{"formula": "HNMe2 adsorbed on amorphous HfO2 with 6.7 OH per nm²", "case": "undissociated, 0.84 molecules/nm²", "xc": "ωB97M-V//r²SCAN+rVV10", "remark": "not checked against measurements; one small patch, and a learned potential made the glass", "adsorption energy (negative if bound) [eV]": -1.42}
{"formula": "Ga–Ta pair (neutral atoms, isolated)", "case": "spin treatment: unrestricted, state: lowest found", "xc": "scalar-relativistic r²SCAN", "expectation value of S² (2.4 Å apart)": 6.07}